DFT results

According to PBEsol, Ni diffusion along the coincident-site Rh(111)/Si3N4(0001) heterointerface (β-Si3N4) (25:3 supercell match, relative rotation 30°, with the strain (2% and 2%) applied to Si3N4) (remark: the same calculation in r2SCAN missed its lab check; an idealized interface) has a migration energy of the substitutional nickel–rhodium vacancy complex along [-101] of 2.18 eV, a migration energy of the substitutional nickel–rhodium vacancy complex along [1-21] of 2.18 eV, an energy barrier for Ni interstitial or interstitialcy migration along [-101] of 2.21 eV and an energy barrier for Ni interstitial or interstitialcy migration along [1-21] of 2.21 eV.

At the RPBE level, nickel volume diffusion in crystalline fcc rhodium (remark: the same calculation in r2SCAN missed its lab check) shows a migration energy of the substitutional nickel–rhodium vacancy complex of 1.52 eV.